| formula | symmetry | case | theory | remark | result | expt. |
|---|---|---|---|---|---|---|
| 2H-tungsten diselenide | P63/mmc | - | rev-vdW-DF2 | - | incompressibility 51 GPa | bulk modulus = 72 GPa |
| aluminium tantalate (AlTaO4) | Cmmm | - | LDA | doubtful: it includes the strain energy of another functional's geometry | relative total energy (C2/m phase taken as zero) 21.14 meV atom⁻¹ | - |
| MnFePtNi9 | P4mm | - | MACE-MPA-0 (machine-learned potential) | - | incompressibility 202 GPa | - |
| Hf2TiSe6 | - | sheet | r2SCAN | - | lattice parameter a 3.707 Å; b-axis length 19.24 Å; nearest-neighbor distance averaged over all atoms 2.612 Å; z_max − z_min of the atomic positions 3.146 Å; shortest Hf nearest-neighbour distance 2.642 Å; longest Hf bond length in the first coordination shell 2.683 Å | - |
| Si8C7Ge | Pm | +2.4% [001] uniaxial strain | vdW-DF-cx | - | density of states within about 0.4 eV of the Fermi energy 0.075 states/eV per atom | - |
| cubic tungsten(VI) oxide | - | - | PET-MAD-S 1.6 (machine-learned potential) | - | longitudinal wave velocity of the polycrystalline aggregate 7.329 km/s; shear sound speed (polycrystalline) 4.098 km/s; Debye temperature from elastic wave velocities 568.0 K | WO3 (phase not stated): Debye temperature = 380 K (1 to 55 K, calorimetric, heat capacity) |
| ScGaAl4N6 | Cm | - | PET-MAD-S 1.6 (machine-learned potential) | without LO-TO splitting | highest Γ-point phonon frequency 790 cm⁻¹ | - |
| AgInAu2Sn | P3m1 | at 4 GPa | revPBE | - | density of states within about 0.2 eV of the Fermi energy 0.328 states/eV per atom | - |